Simulation summary

Mg2Zr4In9Pb (Cm, monoclinic), intermediate pair / DFT-r2SCAN / lattice constant a 12.62 Å / lattice constant b 8.917 Å / lattice constant c 12.67 Å / shortest distance between the two Pb atoms 4.278 Å
GeSiO4 (Cmmm, orthorhombic), point defect S(O) (next to 2 Ge and 1 Si), 1/32 substitution / DFT-HSE06 / lattice constant a 6.167 Å / lattice constant b 6.150 Å / lattice constant c 2.777 Å / mean distance from the doped site to its 3 nearest neighbours 2.083 Å / change in volume per atom 3.364 %